First-principles data

Calculations on a 2D form of AlGa$_5$Se$_6$ with HSE06 (remark: doubtful) yield a CBM depth below vacuum of 3.49 eV.